First-principles data

| crystal | space group | method | result |
|---|---|---|---|
| double perovskite barium ytterbium niobate | - | DFT (r2SCAN) | sizes of spin moments (with spin-orbit coupling, Yb) 0.86 μB; net spin moment (with spin-orbit coupling) 0.91 μB per formula unit |
| K3Ce2HfSe6 | C2/m | r2SCAN+rVV10 | sizes of spin moments (with spin-orbit coupling, Ce) 1.09 μB; sizes of spin moments (with spin-orbit coupling, Hf) 0.17 μB |
| Fe$_9$HfW$_2$ | R-3m | DFT (r2SCAN) | sizes of spin moments (with spin-orbit coupling, Hf) 0.38 μB; net spin moment (with spin-orbit coupling) 20.58 μB per formula unit |
| Li5NpSe5 | C2/m | DFT (r2SCAN) | sizes of spin moments (with spin-orbit coupling, Np) 2.36 μB |
| BiCl$_6$CsMn | P312 | r2SCAN+U+rVV10 | sizes of spin moments (with spin-orbit coupling, Mn) 4.50 μB; net spin moment (with spin-orbit coupling) 5.00 μB per formula unit |
| FePuRuU | F-43m | DFT (r2SCAN) | sizes of spin moments (with spin-orbit coupling, U) 0.95 μB; sizes of spin moments (with spin-orbit coupling, Pu) 4.19 μB; sizes of spin moments (with spin-orbit coupling, Fe) 2.79 μB; sizes of spin moments (with spin-orbit coupling, Ru) 0.56 μB; net spin moment (with spin-orbit coupling) 2.52 μB per formula unit |
| La$_2$Rb$_2$S$_6$U | C2/m | r2SCAN+rVV10 | sizes of spin moments (with spin-orbit coupling, U) 1.77 μB |
| AcCuIrO$_5$ | P-1 | r2SCAN+U | sizes of spin moments (with spin-orbit coupling, Cu) 0.58 μB; sizes of spin moments (with spin-orbit coupling, Ir) 0.69 μB |
| Gd$_2$GeI$_2$ | P-3m1 | r2SCAN+rVV10 | sizes of spin moments (with spin-orbit coupling, Gd) 7.03 μB |
| InNb$_{10}$Sn$_3$Ti$_2$ | Pmmm | DFT (r2SCAN) | sizes of spin moments (with spin-orbit coupling, Ti) 0.50 μB |
| FeRbTe$_2$ | C2/c | r2SCAN+rVV10 | sizes of spin moments (with spin-orbit coupling, Fe) 3.32 μB |
| GaPtU | P-62m | DFT (r2SCAN) | sizes of spin moments (with spin-orbit coupling, U) 2.01 μB |
| AuNi$_{14}$Rh | Amm2 | DFT (r2SCAN) | sizes of spin moments (with spin-orbit coupling, Rh) 0.65 μB; net spin moment (with spin-orbit coupling) 11.31 μB per formula unit |
| Br$_2$NpO$_2$ | I4/mmm | r2SCAN+rVV10 | sizes of spin moments (with spin-orbit coupling, Np) 1.04 μB |
| PuSbTe | P4/nmm | r2SCAN+rVV10 | sizes of spin moments (with spin-orbit coupling, Pu) 4.77 μB |
| KPu4Br8 | R-3m | r2SCAN+rVV10 | sizes of spin moments (with spin-orbit coupling, Pu) 5.15 μB |
| BiCoO$_5$Pa | C2/c | r2SCAN+U | sizes of spin moments (with spin-orbit coupling, Co) 2.47 μB |
| Fe$_2$Na$_2$NpO$_6$ | Cm | r2SCAN+U | sizes of spin moments (with spin-orbit coupling, Fe) 3.44 μB; sizes of spin moments (with spin-orbit coupling, Np) 1.01 μB |
| Pt$_6$VZr | P4/mmm | DFT (r2SCAN) | sizes of spin moments (with spin-orbit coupling, V) 1.70 μB; net spin moment (with spin-orbit coupling) 1.57 μB per formula unit |
| Ba$_2$CuO$_6$W | I4/mmm | r2SCAN+U | sizes of spin moments (with spin-orbit coupling, Cu) 0.73 μB |
| Na4CmO4 | C2/m | DFT (r2SCAN) | sizes of spin moments (with spin-orbit coupling, Cm) 5.33 μB |
| CCo$_2$HfSi | Cmcm | DFT (r2SCAN) | sizes of spin moments (with spin-orbit coupling, Co) 0.65 μB |
| Cl$_8$Cs$_3$Pu$_2$ | P-1 | r2SCAN+U | sizes of spin moments (with spin-orbit coupling, Pu) 4.94 μB; net spin moment (with spin-orbit coupling) 10.73 μB per formula unit |
| Cs2AmCl4 | I4/mmm | r2SCAN+rVV10 | sizes of spin moments (with spin-orbit coupling, Am) 6.28 μB; net spin moment (with spin-orbit coupling) 6.86 μB per formula unit |
| CoSn | Pnma | DFT (r2SCAN) | sizes of spin moments (with spin-orbit coupling, Co) 1.31 μB |
| HfMnSi | P-62m | DFT (r2SCAN) | sizes of spin moments (with spin-orbit coupling, Hf) 0.25 μB; sizes of spin moments (with spin-orbit coupling, Mn) 3.10 μB; net spin moment (with spin-orbit coupling) 2.65 μB per formula unit |
| Au$_5$HfSc$_4$ | P4/mmm | DFT (r2SCAN) | sizes of spin moments (with spin-orbit coupling, Hf) 0.26 μB; net spin moment (with spin-orbit coupling) 0.52 μB per formula unit |
| Cs$_2$Cu$_3$F$_{12}$Ir | R-3m | r2SCAN+U | sizes of spin moments (with spin-orbit coupling, Cu) 0.80 μB; net spin moment (with spin-orbit coupling) 1.68 μB per formula unit |
| Mn2PaF11 | C2/c | r2SCAN+U | sizes of spin moments (with spin-orbit coupling, Mn) 3.15 μB |
| F$_4$MnRa | Cmc2$_1$ | r2SCAN+U | sizes of spin moments (with spin-orbit coupling, Mn) 4.20 μB |
| GdNpO$_5$ | C2/c | DFT (r2SCAN) | sizes of spin moments (with spin-orbit coupling, Gd) 6.82 μB |
| Cl$_6$InPdTl | P312 | r2SCAN+rVV10 | sizes of spin moments (with spin-orbit coupling, Pd) 1.23 μB |